Tl3PbCu2F9 in C2 by r2SCAN+U → per-atom electron population of the occupied Pb(6p) states 0.7, VBM-referenced center of mass of the occupied Pb 6p partial DOS -3.61 eV, per-atom electron population of the occupied Cu(3d) states 9.1, VBM-referenced center of mass of the occupied Cu 3d partial DOS -3.04 eV, per-atom electron population of the occupied F(2p) states 5.7, VBM-referenced center of mass of the occupied F 2p partial DOS -2.90 eV
La3Ru2In2 in Pnma by DFT (r2SCAN) → per-atom electron population of the occupied La(5d) states 2.2, centroid of the occupied La 5d PDOS (E_F = 0) -1.97 eV, per-atom electron population of the occupied La(4f) states 0.2, centroid of the occupied La 4f PDOS (E_F = 0) -1.49 eV, per-atom electron population of the occupied Ru(4d) states 7.4, centroid of the occupied Ru 4d PDOS (E_F = 0) -1.84 eV
VCrRhIr in Pmmm by DFT (r2SCAN) → per-atom electron population of the occupied V(3d) states 3.8, centroid of the occupied V 3d PDOS (E_F = 0) -2.31 eV, per-atom electron population of the occupied Cr(3d) states 4.9, centroid of the occupied Cr 3d PDOS (E_F = 0) -2.28 eV, per-atom electron population of the occupied Rh(4d) states 8.2, centroid of the occupied Rh 4d PDOS (E_F = 0) -3.28 eV
Pd6ZnAl in P4/mmm by DFT (r2SCAN) → per-atom electron population of the occupied Pd(4d) states 9.4, centroid of the occupied Pd 4d PDOS (E_F = 0) -2.73 eV, per-atom electron population of the occupied Zn(3d) states 10, centroid of the occupied Zn 3d PDOS (E_F = 0) -6.93 eV, per-atom electron population of the occupied Al(3p) states 2.0, centroid of the occupied Al 3p PDOS (E_F = 0) -3.86 eV
Sc2NbCo5B2 in P4/mbm by DFT (r2SCAN) → per-atom electron population of the occupied Sc(3d) states 1.9, centroid of the occupied Sc 3d PDOS (E_F = 0) -2.42 eV, per-atom electron population of the occupied Nb(4d) states 4.3, centroid of the occupied Nb 4d PDOS (E_F = 0) -2.83 eV, per-atom electron population of the occupied Co(3d) states 7.8, centroid of the occupied Co 3d PDOS (E_F = 0) -2.19 eV
Sc6MnSn2 in P-62m by DFT (r2SCAN) → per-atom electron population of the occupied Sn(5p) states 3.5, centroid of the occupied Sn 5p PDOS (E_F = 0) -2.14 eV
Fe5Rh2Pt in I4/mmm by DFT (r2SCAN) → per-atom electron population of the occupied Fe(3d) states 6.6, centroid of the occupied Fe 3d PDOS (E_F = 0) -3.47 eV, per-atom electron population of the occupied Rh(4d) states 8.4, centroid of the occupied Rh 4d PDOS (E_F = 0) -3.34 eV, per-atom electron population of the occupied Pt(5d) states 9.0, centroid of the occupied Pt 5d PDOS (E_F = 0) -4.59 eV
Bi6O7Cl3F in Pnma by DFT (r2SCAN) → per-atom electron population of the occupied Cl(3p) states 5.6, VBM-referenced center of mass of the occupied Cl 3p partial DOS -1.80 eV, per-atom electron population of the occupied F(2p) states 5.6, VBM-referenced center of mass of the occupied F 2p partial DOS -3.63 eV
Cs3VO2(SO4)2 in P2/c by DFT (r2SCAN) → per-atom electron population of the occupied Cs(5p) states 6.0, VBM-referenced center of mass of the occupied Cs 5p partial DOS -5.82 eV, per-atom electron population of the occupied V(3d) states 3.0, VBM-referenced center of mass of the occupied V 3d partial DOS -2.72 eV, per-atom electron population of the occupied S(3p) states 1.2, VBM-referenced center of mass of the occupied S 3p partial DOS -6.00 eV
CaRhIrGa2 in P4/nmm by DFT (r2SCAN) → per-atom electron population of the occupied Rh(4d) states 8.5, centroid of the occupied Rh 4d PDOS (E_F = 0) -2.16 eV, per-atom electron population of the occupied Ir(5d) states 8.3, centroid of the occupied Ir 5d PDOS (E_F = 0) -2.50 eV, per-atom electron population of the occupied Ga(4s) states 1.2, centroid of the occupied Ga 4s PDOS (E_F = 0) -6.85 eV
Y6ZnTe3Se2 in C2/m by r2SCAN+rVV10 → per-atom electron population of the occupied Te(5p) states 4.6, centroid of the occupied Te 5p PDOS (E_F = 0) -4.20 eV, per-atom electron population of the occupied Se(4p) states 4.6, centroid of the occupied Se 4p PDOS (E_F = 0) -4.98 eV
Cs2SnP2Se6 in P2_1/c by r2SCAN+rVV10 → per-atom electron population of the occupied Cs(5p) states 6.0, VBM-referenced center of mass of the occupied Cs 5p partial DOS -7.92 eV, per-atom electron population of the occupied Sn(5s) states 1.9, VBM-referenced center of mass of the occupied Sn 5s partial DOS -5.15 eV, per-atom electron population of the occupied Sn(5p) states 1.8, per-atom electron population of the occupied P(3p) states 3.0
Ca5SiO4(PO4)2 in P2_12_12_1 by DFT (r2SCAN) → per-atom electron population of the occupied Si(3p) states 0.9, VBM-referenced center of mass of the occupied Si 3p partial DOS -3.14 eV, per-atom electron population of the occupied P(3p) states 1.0, VBM-referenced center of mass of the occupied P 3p partial DOS -5.05 eV, per-atom electron population of the occupied O(2p) states 5.2, VBM-referenced center of mass of the occupied O 2p partial DOS -2.32 eV
YCo in R-3m by r2SCAN+rVV10 → per-atom electron population of the occupied Y(4d) states 2.0, centroid of the occupied Y 4d PDOS (E_F = 0) -1.82 eV, per-atom electron population of the occupied Co(3d) states 7.8, centroid of the occupied Co 3d PDOS (E_F = 0) -2.60 eV
Sc2ZrRu3 in P4/mmm by DFT (r2SCAN) → per-atom electron population of the occupied Sc(3d) states 1.8, centroid of the occupied Sc 3d PDOS (E_F = 0) -1.79 eV, per-atom electron population of the occupied Zr(4d) states 2.9, centroid of the occupied Zr 4d PDOS (E_F = 0) -2.41 eV, per-atom electron population of the occupied Ru(4d) states 7.5, centroid of the occupied Ru 4d PDOS (E_F = 0) -1.83 eV
CePd2Ge2 in I4/mmm by DFT (r2SCAN) → per-atom electron population of the occupied Ce(5d) states 2.1, centroid of the occupied Ce 5d PDOS (E_F = 0) -2.42 eV, per-atom electron population of the occupied Ce(4f) states 1.1, centroid of the occupied Ce 4f PDOS (E_F = 0) -0.41 eV, per-atom electron population of the occupied Pd(4d) states 9.3, centroid of the occupied Pd 4d PDOS (E_F = 0) -3.40 eV